First-principles data

With PBE+D3(BJ), we obtain for a two-dimensional crystal of ordered FeS0.5Se0.5 in P4mm (5 layers) (remark: doubtful) a N(E) within ~0.2 eV of EF of 0.620 states/eV per atom.
Calculations on B substituting for C in HfMoC in P3m1 (1 in 9) with DFT-PBE yield a substitution energy of 0.63 eV.
Calculations on ZrPtGe2 in Pmn21 with optB88-vdW (remark: doubtful: it includes the strain energy of another functional's geometry) yield a formation enthalpy of -0.56 eV/atom.
Calculations on v_Cd^× (next to 4 Au, 4 Cd and 4 Ni) in Ni3Au2Cd3 in Pmmm (32-atom cell, from the pure elements) with MACE-MPA-0 (machine-learned potential) yield an E_f of 0.57 eV.
Calculations on the (001) ordered Hf0.5Ti0.5O2 surface in P2/c (7.6 Å film) with DFT-PBEsol yield an E_surf of 1.20 J m-2.
With PET-OMat-S (machine-learned potential), we obtain for the (100) Cr3Fe2 surface in C2/m (11.4 Å film) an E_surf of 3.00 J m-2.
With DFT-PBE, we obtain for the (11-20) FeNi surface in R-3m (6.3 Å film) an E_surf of 2.18 J m-2.
With MACE-MPA-0 (machine-learned potential), we obtain for TaNbW3 in I4mm a lowest ω_opt(Γ) (< 0 if imaginary) of 92.61 cm^-1.
With DFT-PBEsol, we obtain for v_Si^× in alpha-strontium disilicide (24-atom cell, Sr-rich) an E_f of 0.53 eV.
Calculations on Se_i^× in HfZrSe2Te2 in Pm (24-atom cell, from the pure elements) with PBE+D3(BJ) yield an E_f of 1.78 eV.
Calculations on the (11-20) CoPtSi4 surface in R-3m (5.9 Å film) with DFT-PBEsol yield an electron work function of 4.95 eV.
With RPBE, we obtain for Na4Li2MnCl8 in I4/mmm a magnetic moment of 0.33 μ_B/atom.
Calculations on In_Si in WGeSi in I4mm (1 in 9) with DFT (LDA) yield a N(E) within ~0.4 eV of EF of 0.227 states/eV per atom.
With r2SCAN+rVV10, we obtain for the (11-20) ordered Mg0.5Cd0.5Te surface in R3m (7.0 Å film) a VBM depth below vacuum of 5.76 eV.
With DFT-PBEsol, we obtain for v_C^× in Hf2CN in R-3m (28-atom cell, from the pure elements) an E_f of 1.99 eV.
With SevenNet-l3i5 (machine-learned potential), we obtain for Ti_Na in cubic Laves phase NaPt2 (1 in 8) a substitution energy of -0.85 eV.